{"compound": "non-crystalline InGaZnO4 formed by cooling at 270 kelvin per picosecond", "system": "O atom (bonded to 1 Ga and 3 Zn; 2.72 Å from the defect) at an O vacancy holding one H (charge +1; as H on metal; the missing O was bonded to 2 In and 2 Zn; nearest metals Zn at 1.8 Å, Zn at 1.8 Å, In at 2.6 Å, In at 2.7 Å and Ga at 2.8 Å)", "method": "LAK on r²SCAN geometries", "remark": "such values missed their lab check; a learned potential made the glass; the sign means little, as η is near 1", "¹⁷O quadrupole coupling C_Q (eQV_zz/h) [MHz]": -2.70}